Q: What does PBEsol give for RuFe2Cr (I4/mmm, tetragonal) (remark: doubtful)?
A: The lattice constant a is 3.542 Å, the lattice constant c is 7.206 Å, the density is 9.726 g/cm³, the mean distance to the nearest neighbour is 2.505 Å and the shortest distance from Ru to another atom is 2.505 Å.

Task: estimate the PBE0-1/3 result for Zn4CdMgSe6 (P3m1, trigonal).
Answer: calculated band gap 3.25 eV

Task: estimate the r2SCAN result for CuGaSnSe4 (I-4).
Answer: volume 25.1 Å³ per atom

Q: What does PET-OMat-S (machine-learned potential) give for Cu8W (I4/mmm, tetragonal)?
A: The volume is 12.5 Å³ per atom.

Q: What does PET-OMat-S (machine-learned potential) give for Zn3STe2 (I212121)?
A: The transverse speed of sound in a polycrystal is 2.182 km/s and the elastic Debye temperature is 252.2 K.

Task: estimate the r2SCAN result for NbCuO3 (R-3, rhombohedral) (same cell size and shape as MnNbO3).
Answer: mean distance to the nearest neighbour 1.949 Å and mean distance from the Cu site to its 6 nearest neighbours 2.265 Å

Q: What does r2SCAN give for Cd2MgCl6 (C2/m, monoclinic)?
A: The hole mass (harmonic mean over directions) is 1.675 m_e.

Q: What does r2SCAN give for Y2Ti6N (P-3m1, trigonal) (same cell size and shape as Ti6In2N) (remark: doubtful: the average over energy may be far from the value at the Fermi level itself, and can even change the other way)?
A: The density of states within about 0.2 eV of the Fermi level is 0.949 states/eV per atom.

Q: What does r2SCAN give for Zn6RuIrLa8 (Cmmm, orthorhombic) (under 1 GPa)?
A: The density of states within about 0.4 eV of the Fermi level is 0.703 states/eV per atom.

Q: What does r2SCAN give for RbPtO6I (P-31m) (remark: doubtful)?
A: The energy relative to the P312 order is 303.1 meV/atom.

Q: What does HSE06 give for HgSb2SeSCl2 (Cm)?
A: The calculated smallest direct gap is 1.236 eV and the median energy of the optical transitions is 3.949 eV.

Q: What does AM05 give for rutile VO2 (P42/mnm) (+1.12% shear strain between [110] and [001])?
A: The net moment is 0.33 μB per atom.